{"compound": "Li5CuSb2O8", "space_group": "P2", "method": "a learned potential, on a structure that the potential relaxed and DFT didn't", "volume by a learned potential, on a structure that it relaxed and DFT didn't [Å³ per atom]": 9.63, "formation energy by a learned potential, on a structure that it relaxed and DFT didn't [eV per atom]": -1.889, "energy above rivals by a learned potential, on a structure that it relaxed and DFT didn't [meV per atom]": 64}